Relaxed structures from a DFT study of the etch step (*Ge)GeCl3 + *Si-Cl → *Ge-*Si + GeCl4(g), where the two that stay were already bonded before the step (GeCl4 leaving, with a neighbour's Cl; once the site has reacted with 2 HCl) on Si0.5Ge0.5(100)-(2×1), with one Cl on each dimer atom

They can include metastable forms, forms that only their symmetry keeps from distorting, and reference structures, such as a clean host or a free molecule. Many lattices were held, and may come from another functional. Learned potentials proposed many of the starting structures, and made any amorphous part.

A slab (10 Cl, 28 Ge, 18 H and 28 Si atoms), relaxed in r2SCAN+rVV10 with the first 32 atoms held:
84
Lattice="11.0667 0 0 0 11.0667 0 0 0 27.5" pbc="T T F"
H 3.596 0.844 6.008
H 9.13 0.837 6.005
H 4.705 1.918 6.013
H 10.255 1.961 6.027
H 0.814 3.578 6.035
H 6.37 3.603 6.013
H 1.926 4.693 6.019
H 7.489 4.716 6.039
H 9.122 6.337 6.039
H 3.593 6.367 6
H 4.722 7.495 6.027
H 10.248 7.492 6.04
H 0.82 9.111 6.042
H 6.348 9.117 6.04
H 1.931 10.231 6.012
H 7.464 10.232 6.009
Ge 2.767 0 6.954
Ge 8.3 0 6.954
Si 0 2.767 6.954
Ge 5.533 2.767 6.954
Ge 2.767 5.533 6.954
Si 8.3 5.533 6.954
Si 0 8.3 6.954
Si 5.533 8.3 6.954
Si 1.383 1.383 8.337
Ge 6.917 1.383 8.337
Si 4.15 4.15 8.337
Ge 9.683 4.15 8.337
Si 1.383 6.917 8.337
Si 6.917 6.917 8.337
Ge 4.15 9.683 8.337
Ge 9.683 9.683 8.337
Si 2.762 2.786 9.671
Si 0.047 5.521 9.694
Ge 5.536 5.521 9.723
Ge 2.744 8.286 9.74
Si 8.251 8.313 9.674
Si 5.549 11.062 9.72
Ge 11.047 0.047 9.756
Ge 8.327 2.733 9.788
Ge 9.653 6.924 10.976
Ge 4.162 1.391 11.062
Si 1.386 4.11 11.069
Si 6.944 4.153 11.081
Si 1.372 9.71 11.055
Si 9.688 1.381 11.24
Ge 4.163 6.922 11.199
Ge 6.909 9.687 11.159
Si 8.268 5.568 12.347
Ge 11.009 8.356 12.386
Si 2.738 11.051 12.368
Si 0.061 2.756 12.492
Ge 5.602 2.799 12.506
Ge 2.725 5.468 12.549
Si 5.534 8.33 12.599
Ge 8.324 11.035 12.705
Ge 9.678 4.212 13.733
Si 1.398 1.291 13.804
Ge 1.246 6.907 13.841
Si 6.955 6.885 13.805
Si 4.025 9.704 13.804
Ge 4.186 4.123 13.966
Si 9.752 9.611 14.021
Ge 6.762 1.295 14.102
H 8.626 3.272 14.342
Ge 3.189 2.209 15.114
Si 10.554 5.954 15.113
Ge 8.816 7.675 15.12
Ge 2.192 8.78 15.052
Si 0.526 10.584 15.099
Si 4.795 0.35 15.17
Si 5.83 5.359 15.171
H 6.898 4.405 15.559
Ge 7.725 1.846 16.325
Cl 5.036 6.213 16.838
Cl 9.521 2.872 16.901
Cl 0.128 5.606 17.017
Cl 8.116 10.887 16.953
Cl 2.581 2.776 17.113
Cl 2.463 8.287 17.142
Cl 4.834 10.702 17.083
Cl 0.379 11.043 17.079
Cl 8.276 7.756 17.223
Cl 6.231 2.668 17.646

A slab (10 Cl, 28 Ge, 18 H and 28 Si atoms), relaxed in r2SCAN+rVV10 with the first 32 atoms held:
84
Lattice="11.0667 0 0 0 11.0667 0 0 0 27.5" pbc="T T F"
H 3.596 0.844 6.008
H 9.13 0.837 6.005
H 4.705 1.918 6.013
H 10.255 1.961 6.027
H 0.814 3.578 6.035
H 6.37 3.603 6.013
H 1.926 4.693 6.019
H 7.489 4.716 6.039
H 9.122 6.337 6.039
H 3.593 6.367 6
H 4.722 7.495 6.027
H 10.248 7.492 6.04
H 0.82 9.111 6.042
H 6.348 9.117 6.04
H 1.931 10.231 6.012
H 7.464 10.232 6.009
Ge 2.767 0 6.954
Ge 8.3 0 6.954
Si 0 2.767 6.954
Ge 5.533 2.767 6.954
Ge 2.767 5.533 6.954
Si 8.3 5.533 6.954
Si 0 8.3 6.954
Si 5.533 8.3 6.954
Si 1.383 1.383 8.337
Ge 6.917 1.383 8.337
Si 4.15 4.15 8.337
Ge 9.683 4.15 8.337
Si 1.383 6.917 8.337
Si 6.917 6.917 8.337
Ge 4.15 9.683 8.337
Ge 9.683 9.683 8.337
Si 2.743 2.803 9.674
Si 0.044 5.521 9.692
Ge 5.54 5.519 9.73
Ge 2.754 8.281 9.733
Si 8.257 8.293 9.688
Si 5.536 11.062 9.71
Ge 11.06 0.052 9.76
Ge 8.332 2.74 9.786
Ge 4.146 1.409 11.036
Ge 9.643 6.871 11.012
Si 1.378 4.143 11.089
Si 6.918 4.125 11.091
Si 1.39 9.695 11.052
Ge 6.905 9.69 11.134
Si 9.699 1.391 11.229
Ge 4.159 6.922 11.204
Si 8.25 5.499 12.402
Ge 11.043 8.321 12.37
Si 2.756 11.055 12.366
Ge 5.609 2.724 12.512
Si 0.05 2.797 12.511
Ge 8.244 0.051 12.633
Ge 2.716 5.507 12.59
Si 5.532 8.333 12.592
Si 1.425 1.334 13.778
Ge 9.724 4.253 13.847
Si 6.967 6.899 13.802
Si 9.733 9.671 13.834
Ge 4.222 4.149 13.938
Ge 1.313 7.005 13.948
Si 4.082 9.748 13.851
Ge 7.125 1.634 14.201
Si 5.082 0.576 14.75
H 8.883 3.36 14.789
Ge 8.822 7.813 15.049
Si 0.405 10.689 15.011
Ge 3.266 2.208 15.069
Si 10.56 6.071 15.144
Ge 2.173 8.976 15.124
Si 5.786 5.442 15.189
H 6.776 4.529 15.814
Cl 4.809 6.469 16.679
Cl 10.876 0.204 16.894
Cl 5.282 10.664 17.031
Cl 10.951 5.528 17.086
Cl 8.206 8.289 17.093
Cl 2.779 2.446 17.187
Cl 2.412 8.686 17.277
Cl 6.347 2.823 17.886
Ge 6.058 0.885 18.641
Cl 7.882 0.051 19.263
Cl 4.617 0.812 20.169

A slab (6 Cl, 27 Ge, 18 H and 28 Si atoms), relaxed in r2SCAN+rVV10 with the first 32 atoms held:
79
Lattice="11.0667 0 0 0 11.0667 0 0 0 27.5" pbc="T T F"
H 3.596 0.844 6.008
H 9.13 0.837 6.006
H 4.704 1.918 6.013
H 10.255 1.961 6.027
H 0.814 3.578 6.035
H 6.37 3.603 6.013
H 1.926 4.693 6.019
H 7.489 4.716 6.039
H 9.122 6.337 6.039
H 3.593 6.368 6
H 4.722 7.494 6.027
H 10.248 7.492 6.04
H 0.82 9.111 6.042
H 6.348 9.117 6.04
H 1.931 10.231 6.012
H 7.464 10.232 6.009
Ge 2.767 0 6.954
Ge 8.3 0 6.954
Si 0 2.767 6.954
Ge 5.533 2.767 6.954
Ge 2.767 5.533 6.954
Si 8.3 5.533 6.954
Si 0 8.3 6.954
Si 5.533 8.3 6.954
Si 1.383 1.383 8.337
Ge 6.917 1.383 8.337
Si 4.15 4.15 8.337
Ge 9.683 4.15 8.337
Si 1.383 6.917 8.337
Si 6.917 6.917 8.337
Ge 4.15 9.683 8.337
Ge 9.683 9.683 8.337
Si 2.73 2.81 9.666
Si 0.046 5.517 9.696
Ge 5.525 5.545 9.727
Ge 2.75 8.282 9.742
Si 8.272 8.278 9.681
Si 5.542 11.058 9.711
Ge 11.065 0.04 9.77
Ge 8.334 2.74 9.777
Ge 4.119 1.393 11.012
Si 6.95 4.174 11.048
Ge 9.661 6.876 11.023
Si 1.372 4.14 11.101
Ge 6.888 9.639 11.122
Si 1.405 9.702 11.078
Si 9.709 1.41 11.228
Ge 4.149 6.933 11.237
Ge 5.559 2.845 12.406
Si 8.257 5.514 12.41
Ge 11.064 8.31 12.393
Si 2.785 11.048 12.395
Si 0.065 2.78 12.536
Ge 2.711 5.488 12.615
Si 5.52 8.344 12.647
Ge 8.314 11.036 12.597
Ge 6.442 1.046 13.744
Si 1.454 1.318 13.8
Ge 9.676 4.198 13.85
Si 6.948 6.867 13.831
Si 9.753 9.624 13.894
Si 4.159 9.857 13.907
Ge 4.186 4.089 13.97
Ge 1.299 6.971 13.991
H 8.778 3.266 14.706
Si 0.437 10.669 15.03
Ge 3.318 2.111 15.141
Ge 8.79 7.779 15.093
Ge 2.228 8.965 15.126
Si 5.751 5.393 15.209
Si 10.518 6.018 15.183
Si 5.056 0.352 15.504
H 6.705 4.465 15.875
Cl 4.753 6.469 16.638
Cl 10.936 0.2 16.909
Cl 2.622 2.789 17.098
Cl 10.914 5.512 17.124
Cl 8.181 8.304 17.109
Cl 2.522 8.789 17.273

A slab (6 Cl, 27 Ge, 18 H and 28 Si atoms), relaxed in r2SCAN+rVV10 with the first 32 atoms held:
79
Lattice="11.0667 0 0 0 11.0667 0 0 0 27.5" pbc="T T F"
H 3.596 0.844 6.008
H 9.13 0.837 6.005
H 4.705 1.918 6.013
H 10.255 1.961 6.027
H 0.814 3.578 6.035
H 6.37 3.603 6.013
H 1.926 4.693 6.019
H 7.489 4.716 6.039
H 9.122 6.337 6.039
H 3.593 6.367 6
H 4.722 7.495 6.027
H 10.248 7.492 6.04
H 0.82 9.111 6.042
H 6.348 9.117 6.04
H 1.931 10.231 6.012
H 7.464 10.232 6.009
Ge 2.767 0 6.954
Ge 8.3 0 6.954
Si 0 2.767 6.954
Ge 5.533 2.767 6.954
Ge 2.767 5.533 6.954
Si 8.3 5.533 6.954
Si 0 8.3 6.954
Si 5.533 8.3 6.954
Si 1.383 1.383 8.337
Ge 6.917 1.383 8.337
Si 4.15 4.15 8.337
Ge 9.683 4.15 8.337
Si 1.383 6.917 8.337
Si 6.917 6.917 8.337
Ge 4.15 9.683 8.337
Ge 9.683 9.683 8.337
Si 2.733 2.813 9.666
Si 0.039 5.526 9.694
Ge 5.544 5.51 9.734
Ge 2.757 8.279 9.731
Si 8.259 8.292 9.693
Si 5.54 11.058 9.711
Ge 11.063 0.051 9.759
Ge 8.337 2.734 9.785
Ge 4.129 1.408 11.01
Ge 9.643 6.872 11.026
Si 1.39 9.691 11.049
Si 6.936 4.121 11.099
Si 1.378 4.156 11.091
Ge 6.909 9.686 11.142
Si 9.71 1.397 11.228
Ge 4.167 6.922 11.198
Si 8.257 5.496 12.427
Ge 11.051 8.325 12.382
Si 2.754 11.06 12.354
Ge 5.552 2.748 12.495
Si 0.053 2.81 12.51
Ge 8.265 0.046 12.63
Ge 2.71 5.535 12.592
Si 5.544 8.314 12.597
Si 1.424 1.344 13.767
Si 6.969 6.88 13.835
Si 4.101 9.746 13.834
Si 9.742 9.673 13.846
Ge 4.202 4.179 13.942
Ge 9.756 4.275 13.867
Ge 1.337 7.041 13.977
Ge 7.142 1.653 14.17
Si 5.079 0.643 14.524
H 8.939 3.393 14.835
Ge 3.274 2.217 15.041
Si 0.406 10.715 15.016
Ge 8.817 7.829 15.074
Ge 2.198 9.031 15.141
Si 5.76 5.438 15.23
Si 10.581 6.104 15.166
H 6.686 4.506 15.926
Cl 4.722 6.518 16.631
Cl 10.893 0.256 16.888
Cl 10.985 5.562 17.1
Cl 8.194 8.351 17.093
Cl 2.916 2.407 17.174
Cl 2.539 8.859 17.28
